Calculated properties

Within PBEsol, ordered Ge0.2Si0.8C (I-4m2, no. 119) (+1.2% [110] uniaxial strain) (remark: doubtful) is found to have a hole conductivity effective mass (directional harmonic mean) of 0.461 mₑ. NaO (Immm, no. 71) (-3.6% biaxial (010) strain at constant perpendicular cell length) was studied in PBE, where its hole conductivity effective mass (directional harmonic mean) equals 2.710 mₑ, its elastic strain energy equals 14.33 meV/atom and its average of the two in-plane principal stresses (tension taken as positive) equals -4.707 GPa. ordered Si0.5Sn0.5 (P3m1, no. 156) (-1.5% biaxial (0001) strain at constant perpendicular cell length) was studied in PBE (remark: doubtful: the gap is so narrow that the bands may be inverted), where its hole conductivity effective mass (directional harmonic mean) equals 0.095 mₑ. A free-standing 2D crystal of As (in-plane uniaxial ε = +2%, ⊥ shortest lattice translation) was studied in PBEsol, where its hole conductivity effective mass (directional harmonic mean) equals 0.059 mₑ, its elastic strain energy equals 0.520 meV/atom and its σ_2D (uniaxial, tensile positive) equals 0.220 N/m. Ga3AlN4 (P3m1) was studied in PBEsol, where its hole conductivity effective mass (directional harmonic mean) equals 0.608 mₑ. In2Ga3P5 (R3m) was studied in PBEsol, where its hole conductivity effective mass (directional harmonic mean) equals 0.206 mₑ. double perovskite Rb2AgSbBr6 (same cell size and shape as K2AgSbBr6) was studied in PBEsol, where its hole conductivity effective mass (directional harmonic mean) equals 0.295 mₑ. B6O (R-3m) was studied in SCAN (remark: doubtful), where its hole conductivity effective mass (directional harmonic mean) equals 0.514 mₑ. BaPbZr2O6 (Pmm2, no. 25) ((001) biaxial strain, ε = +1%) was studied in LAK (remark: doubtful), where its hole conductivity effective mass (directional harmonic mean) equals 1.751 mₑ. Within RPBE, RbCuO (I4/mmm, no. 139) (remark: doubtful) is found to have a hole conductivity effective mass (directional harmonic mean) of 5.001 mₑ. ordered Ga0.8Al0.2P (Imm2, no. 44) (-3.6% biaxial (001) strain at constant perpendicular cell length) was studied in PBE, where its hole conductivity effective mass (directional harmonic mean) equals 0.250 mₑ, its elastic strain energy equals 33.65 meV/atom and its average of the two in-plane principal stresses (tension taken as positive) equals -7.592 GPa. GeSi2O6 (C2, no. 5) ((001) biaxial strain, ε = +1%) was studied in PBEsol (remark: doubtful), where its hole conductivity effective mass (directional harmonic mean) equals 3.402 mₑ. Within r2SCAN, Hf3Si3N8 (Imm2) (at 4 GPa) (remark: doubtful) is found to have a hole conductivity effective mass (directional harmonic mean) of 2.076 mₑ. Within PBE+D3(BJ), ordered Mg0.8Cd0.2S (R3m, no. 160) is found to have a hole conductivity effective mass (directional harmonic mean) of 0.635 mₑ. Within PBEsol, InAlO3 (R32, no. 155) (remark: doubtful) is found to have a hole conductivity effective mass (directional harmonic mean) of 1.737 mₑ. Within PBEsol, YScTa2O8 (P2, no. 3) (+1.5% biaxial (001) strain at constant perpendicular cell length) (remark: doubtful) is found to have a hole conductivity effective mass (directional harmonic mean) of 2.422 mₑ.